Computed values

At the harmonic transition-state theory on rev-vdW-DF2 level, breakdown of CCHCHCHCC already adsorbed on ruthenium (0001) into CCHCHCHC* and adsorbed C (remark: this method missed its lab check on barriers) shows a log10(k_f/s⁻¹) at 200 °C of 3.8, a log10(k_f/s⁻¹) at 300 °C of 5.5, a log10(k_f/s⁻¹) at 400 °C of 6.7 and a log10 of the backward rate constant in site⁻¹ s⁻¹ at 300 °C and unit coverages of -0.6.